Simulation summary

According to r2SCAN+SOC, orthorhombic Mo2WPt6Cu3 (No. 65) has a density of states within about 0.4 eV of the Fermi level of 0.523 states/eV per atom.